DFT results

[r2SCAN] GaLiO4Si (No. 33) (remark: signs depend on the cell's orientation): piezo constant e15 = -0.14 C m⁻², piezo constant e24 = -0.20 C m⁻², piezo constant e31 = -0.11 C m⁻², piezo constant e32 = -0.21 C m⁻², piezo constant e33 = 0.69 C m⁻²